crystal & symmetry & case & functional & remark & result \\
\hline
orthorhombic Ga$_{5}$AlP$_{4}$Sb$_{2}$ & No. 25 & - & hybrid DFT (HSE06) & - & theoretical band gap 1.02 eV \\
hexagonal Zr$_{3}$NbC$_{2}$N$_{2}$ & No. 187 & - & PET-OMAD-S (machine-learned potential) & - & arithmetic mean of the Voigt and Reuss shear moduli 148.2 GPa; modulus of elasticity (Hill average) 367.8 GPa; elastic stiffness coefficient c$_{11}$ 442.2 GPa; elastic stiffness coefficient c$_{12}$ 146.4 GPa; elastic stiffness coefficient c$_{13}$ 113.4 GPa; elastic stiffness coefficient c$_{33}$ 494.5 GPa \\
cubic Sr$_{2}$AgAl & No. 225 & - & DFT (r2SCAN) & - & EPC constant λ 0.467; mean free path of electrons at 300 K 4.447 nm \\
trigonal Ti$_{2}$Mo$_{2}$S$_{5}$Se$_{3}$ & No. 156 & strained +1.12% in shear between [11-20] and [1-100] & rVV10 & without LO-TO splitting & maximum zone-center phonon frequency (no LO-TO splitting) 413 cm^-1 \\